Crystal; Space group; System; Theory; Remark; Result
amorphous InGaZnO4; -; O atom (bonded to 2 In and 1 Ga at 1.91 to 2.07 Å), defect-free, quenched sample 7; HSE06 on r²SCAN geometries; "such values missed their lab check; a learned potential made the glass"; quadrupole coupling C_Q of ¹⁷O 4.18 MHz
dried amorphous SiO2, with strained, exposed Si and 1.4 free OH per nm²; -; "O atom (in C5HF6O2; bonded to C) of reacted hexafluoroacetylacetone (enol) (split into C5HF6O2 (on Si) and H (on O)), coverage 0.69 per nm²"; HSE06 ΔSCF on r²SCAN+rVV10 geometries; "not checked against measurements; one small patch, and a learned potential made the glass; the surface is metastable, as it has a lower form; other products may be lower"; core-level O 1s binding-energy shift (relative to O bonded to C in gaseous Hhfac) -0.99 eV
HfO2(-111) (monoclinic, clean surface); -; C atom (bonded to 3 H and N, and to Hf of the surface) of intact adsorbed HfCp(NMe2)3, 0.76 nm⁻² coverage; r²SCAN ΔSCF on r²SCAN+rVV10 geometries; not checked against measurements; "core-level C 1s binding-energy shift (relative to C bonded to 3 H and N in gaseous HfCp(NMe2)3) 0.21 eV; initial-state part of the C 1s shift (relative to C bonded to 3 H and N in gaseous HfCp(NMe2)3) 1.59 eV; final-state (screening) part of the C 1s shift (relative to C bonded to 3 H and N in gaseous HfCp(NMe2)3) -1.38 eV"
aqueous Hf(OH)3-OHf(OH)3 + F⁻ reaction (Hf–O cleavage, HfO2 cluster model); -; 1 further explicit water, etchant at 1 mol/L, a path on which the metal first binds the new group; PBE0-D3(BJ)/SMD//B3LYP-D4; "this method missed its lab check; the metal has fewer neighbors than in many solids, so may react far more easily than its film; the metal may hold too few waters; with so few waters the separated reactants lie too high, so the etchant seems too reactive; ωB97M-V's barriers on metals are below measured ones; forms with a further bridge, which can be much lower, were left out"; "Gibbs energy barrier at 25 °C (largest rise from the reactants or any minimum reached first) 60.5 kJ/mol; log10 of the Eyring rate per bond in s⁻¹ (25 °C, 1 mol/L of etchant) 2.2"
Si-N bond breaking by acid hydrolysis (H3O⁺ in water, Si3N4 cluster model Si(NH2)2F-NHSiH3); -; no further explicit waters, etchant at 1 mol/L, associative path; ωB97M-V/SMD//B3LYP-D4; "this method missed its lab check; the change with temperature is unreliable; probably overstates the barrier, as another protonated group would leave first; a lower path may exist; with so few waters the separated reactants lie too high, so the etchant seems too reactive; ωB97M-V's Si-N barriers are far below those from measured etch rates"; "Gibbs energy barrier at 80 °C (largest rise from the reactants or any minimum reached first) 132.7 kJ/mol; log10 of the Eyring rate per bond in s⁻¹ (80 °C, 1 mol/L of etchant) -6.8; Gibbs energy barrier at 160 °C (largest rise from the reactants or any minimum reached first) 133.4 kJ/mol; log10 of the Eyring rate per bond in s⁻¹ (160 °C, 1 mol/L of etchant) -3.1"
amorphous InZnO_x (In/Zn = 2/1); -; O atom (bonded to 2 In and 2 Zn at 1.98 to 2.19 Å), no defects, quench #2; HSE06 on r²SCAN geometries; "such values missed their lab check; a learned potential made the glass"; quadrupole coupling C_Q of ¹⁷O 2.23 MHz
hexagonal SiC (4H, P6₃mc) containing 7.6×10²⁰ Sn atoms/cm³ in place of 1.56% of the C atoms; -; r2SCAN cell dimensions of the dopant-free crystal, periodic neutral dopants, h site 4-fold coordinated by Si, local point group 3m, spin-orbit effects excluded; DFT (r2SCAN); "the same calculation in HSE06 missed its lab check; another form is close in energy, and other methods may prefer it; other states lie between the host-like edges"; calculated change in the band gap on doping (between the host-like band edges) 0.106 eV
BMe3 adsorbed on bare anatase TiO2(101); -; coverage 0.86 × 10¹⁴ cm⁻², molecular state; rev-vdW-DF2//r²SCAN+rVV10; not checked against measurements; adsorption energy (negative if bound) -0.48 eV
gas-phase reaction NbHF4 → NbF3 + HF; -; -; transition-state theory on r²SCAN-D4//PBE0-D3(BJ); "not checked against measurements; the saddle lies below the separated products; a ground state's spin is unsure; the products need a change of spin"; "log10 of the high-pressure rate constant in s⁻¹ (200 °C) -12.8; log10 of the high-pressure rate constant in s⁻¹ (300 °C) -8.2; log10 of the high-pressure rate constant in s⁻¹ (400 °C) -4.9"
clean (110) facet of W; -; "reaction [C4H10O3P]H* + Hf(OtBu)4 → [C4H10O3P]Hf(OtBu)3* + tBuOH (Hf(OtBu)4 = tetrakis(tert-butoxo)hafnium) at a full inhibitor layer of butylphosphonic acid (bound by BuPO3H2 → PC4H10O3* + ½ H2; 5.4 per nm²), less one molecule per cell,, in-plane cell area 1.48 nm²"; r²SCAN+rVV10; "an inhibitor lifts off the surface, over an unknown barrier; an unconfirmed saddle; the reference layer relaxed to a lower form"; "reacting H-O distance at the transition state (shorter of two) 1.10 Å; reacting H-O distance at the transition state (longer of two) 1.35 Å; reacting Hf-O distance at the transition state (shorter of two) 2.09 Å; reacting Hf-O distance at the transition state (longer of two) 2.39 Å"
amorphous phase of In-Ga-Zn-O with 5:1:6 cation stoichiometry; -; "In atom (bonded to 6 O; to 7 O without the defect; 3.96 Å from the defect) at an O vacancy holding one H (charge -1; as H on metal; the missing O was bonded to 1 In and 3 Zn; nearest metals Zn at 1.6 Å, Zn at 1.8 Å, In at 2.0 Å, Zn at 2.2 Å and Zn at 3.1 Å)"; DFT (r2SCAN); "such values missed their lab check, which had only other elements; a learned potential made the glass; it may ionize in a larger cell; metals trap two of the electrons, and in HSE06 such forms are almost never as stable as charge +1"; "quadrupole coupling C_Q of ¹¹⁵In 211 MHz; field-gradient asymmetry η 0.15"
bare β-Si3N4(0001); -; In atom (bonded to 3 N of the surface) of reacted InMe3 (split into In (on N) and 3 × CH3 (on Si)), coverage 0.67 per nm²; r²SCAN+rVV10; "the surface is metastable, as it has a lower form; other products may be lower"; "bond length In-N (to the surface) 2.15 Å; height above the adsorbate-free surface's top heavy atom -0.3 Å"
gaseous PdO2⁺; -; doublet, cation of: palladium dioxide; ωB97X-D3(BJ); -; "Hirshfeld charge on the Pd atom 0.88 e; least positive Hirshfeld charge on one O atom 0.03 e; most positive Hirshfeld charge on one O atom 0.09 e; Hirshfeld spin population on the Pd atom 1.05; lowest Hirshfeld spin population on one O atom -1.67; highest Hirshfeld spin population on one O atom 1.61"
silicon; -; substitutional copper impurity, charge -2, spin 1/2, about Cs symmetry, nucleus: Si with 4 Si at 2.36 to 2.37 Å, 2.37 Å from the atom with the most spin, mean of 2 alike; hybrid DFT (HSE06); the isotropic part lacks core polarization; "principal ²⁹Si hyperfine value (smallest in size) -9.37 MHz; principal ²⁹Si hyperfine value (middle in size) -10.6 MHz; principal ²⁹Si hyperfine value (largest in size) -17.6 MHz"
Mo(110) with adsorbed AlCl; -; -; rev-vdW-DF2; "this method missed its lab check; some starts fell apart, so it may be short-lived"; "adsorption energy (negative if bound) -2.71 eV; formation energy (against Al(s), HCl(g) and H2(g)) -2.32 eV"
gas-phase reaction CH3CH(CH3)NCH2 → CH3CHNCH2 + CH3; -; -; ωB97M-V//PBE0-D3(BJ); not checked against measurements; reaction enthalpy at 298 K 314.2 kJ/mol
S + W system (two neutral atoms in free space); -; lowest electronic state found, unrestricted calculation; scalar-relativistic r²SCAN; spin-contaminated, so the true ground state's may differ; "net number of unpaired spins (1.3 Å apart) 0.00; net number of unpaired spins (1.4 Å apart) 0.00; net number of unpaired spins (1.5 Å apart) 0.00; net number of unpaired spins (1.6 Å apart) 0.00; net number of unpaired spins (1.8 Å apart) 0.00"
bare TiN(100); -; "reaction MoOF4 → MoOF4* (between the inhibitors) at a full inhibitor layer of butanethiol (bound by BuSH → C4H9S* + ½ H2; 5.6 per nm²), less one molecule per cell,, 1.78 nm² cell"; optB88-vdW//r²SCAN+rVV10; "not checked against measurements; the adsorbed precursor is ionized, so this holds only at about one per cell; the reference layer relaxed to a lower form; the top may be a constrained point on the way into the layer"; activation barrier (from the adsorbed state) 0.47 eV
bond-breaking step that turns adsorbed SiH3N(CH3)2 into adsorbed SiH2N(CH3)2 plus hydrogen adatom on Co/Si-terminated CoSi(100); -; -; RPBE//rev-vdW-DF2; not checked against measurements; reaction energy (each species adsorbed separately) -0.17 eV
GaN(10-10), with one NH2 on each top Ga and one H on each top N; -; -; HSE06//r²SCAN+rVV10; a thin slab's edges, which may be those of its other face; "valence band maximum relative to the vacuum level -5.70 eV; conduction band minimum relative to the vacuum level -2.13 eV"
Ru(0001), with a quarter layer of O in hcp hollows (2×2); -; "surface Ru atom (bonded to O and 9 Ru, and to 2 C of the adsorbate; 0.9 Å below the adsorbate-free surface's top heavy atom) beside intact adsorbed CoCp(CO)2, coverage 0.99 per nm²"; r²SCAN on r²SCAN+rVV10 geometries; -; "Bader charge of Ru (ground state) 0.40 e; Bader charge of Ru (with the core hole, counting its charge) 0.06 e"
amorphous phase of In-Ga-Zn-O with 1:3:2 cation stoichiometry; -; O atom (neighbours Ga at 1.89 Å (which has 4 O), Ga at 2.08 Å (5 O), Zn at 2.09 Å (4 O), Zn at 2.12 Å (5 O)), no defects, quench #3; DFT (r2SCAN); "not checked against measurements; a learned potential made the glass"; initial-state O 1s binding-energy shift (relative to its element's mean in the defect-free film) 0.18 eV
hydroxylated α-Al2O3(0001) slab with 15.3 bridging OH per nm² of surface; -; ordered monolayer of the aminosilane C10H17NSi (O-H* + R-SiMe2(NMe2) → O-SiMe2R* + HNMe2, R = phenyl), 2-molecule cell, 2.04 molecules/nm²; BEEF-vdW on rev-vdW-DF2 geometries; "this kind of calculation missed its lab check; such changes were mostly too negative"; change in work function on coating (the step in the vacuum level, with no band bending) 0.38 eV
Mg2Cu; Fddd; r2SCAN structure, axes a < b < c; DFT (r2SCAN); -; "product ρλ of resistivity and mean free path (constant mean free path, along a) 12.1 ×10⁻¹⁶ Ω m²; product ρλ of resistivity and mean free path (constant mean free path, along b) 13.9 ×10⁻¹⁶ Ω m²; product ρλ of resistivity and mean free path (constant mean free path, along c) 17.2 ×10⁻¹⁶ Ω m²; product ρλ of resistivity and mean free path (constant mean free path, from the conductivity's mean over directions) 14.1 ×10⁻¹⁶ Ω m²"